Simulation summary

| Compound | Symmetry | Case | experiment | Functional | Remark | Result |
|---|---|---|---|---|---|---|
| SnSiO4 | I41md | - | - | DFT (r2SCAN) | - | conduction-band effective mass 0.30 m_0 |
| SnSi2Ge3 | P3m1 | (11-20) surface, 4.0 Å film, hydrogen-capped | - | DFT (PBE) | - | ionization energy 5.0 eV |
| cotunnite (PbCl<sub>2</sub>) | - | Pb-site Sb, Sb doping level: 25% | - | DFT (PBE) | doubtful | total spin moment m<sub>s</sub> of the cell 0.200 μ_B; maximum site-projected spin moment 0.062 μ_B |
| tetragonal SiS2 | I-42d | (110) surface, 11.4 Å film | - | hybrid DFT (HSE06) | - | ionization energy 7.5 eV |
| CdI2-type SnSe<sub>2</sub> | - | two-dimensional (2D) nanosheet, 1 layer thick | SnSe2 (P-3m1): electron affinity = 5.18 eV (n-type) | PBE+D3 | - | electron affinity 5.3 eV |
| WMoS2Te2 | P-6m2 | neutral Mo-on-W antisite, 24-atom cell, from the pure elements | - | DFT-LDA | doubtful: it includes the strain energy of another functional's geometry | defect formation enthalpy ΔH<sub>f</sub> -0.2 eV |
| zinc-blende CdSe | F-43m, cubic | Se-site Te, sublattice concentration 1/16 | - | MACE-MPA-0 (machine-learned potential) | - | substitutional energy 0.4 eV |
| L10 PtPd | P4/mmm | (101) surface, 13.5 Å film | - | DFT (PBE) | - | density of states N(E) averaged over approximately E<sub>F</sub> ± 0.2 eV 1.878 states/eV per atom |
| ordered Sn<sub>0.125</sub>Si<sub>0.375</sub>Ge<sub>0.5</sub> | P3m1, trigonal | neutral Si vacancy (site 3 of 3), simulation box of 32 atoms | - | DFT (PBE) | - | density of states N(E) averaged over approximately E<sub>F</sub> ± 0.4 eV 0.181 states/eV per atom |
| WIn<sub>3</sub> | Fm-3m, cubic | - | - | DFT (PBE) | - | volume 22 Å3/atom |
| TaVC<sub>2</sub> | P4/mmm, tetragonal | (110) face, slab thickness = 8.6 Å | - | DFT (PBE) | - | density of states N(E) averaged over approximately E<sub>F</sub> ± 0.2 eV 0.572 states/eV per atom |
| BiSb | R3m, rhombohedral | neutral Bi vacancy, simulation box of 32 atoms | - | DFT (PBEsol) | - | computed gap between the highest occupied and lowest unoccupied levels 0.000 eV |
| Ag2CuSn | Pmn21 | (100) surface, 4.6 Å film | - | DFT (PBE) | doubtful: it includes the strain energy of another functional's geometry | γ<sub>surf</sub> 0.7 J/m² |
| Cd<sub>4</sub>PbS<sub>5</sub> | C2/m, monoclinic | - | - | DFT (r2SCAN) | - | unit-cell edge length a 13.02 Å; lattice parameter b 3.930 Å; cell length c 9.640 Å; density 6.330 g/cm3; average distance from each atom to its closest neighbor 2.712 Å; conventional unit-cell parameter β 119.7 ° |
| Nb2S3Te | Pmn21 | sheet, 4 layers | - | PBE+D3(BJ) | doubtful | work function 5.7 eV |
| ordered Cd<sub>0.75</sub>Zn<sub>0.25</sub>S<sub>0.5</sub>Se<sub>0.5</sub> | Cm, monoclinic | (010) face, slab thickness = 4.1 Å | - | DFT-LDA | doubtful: it includes the strain energy of another functional's geometry | γ<sub>surf</sub> 0.5 J/m² |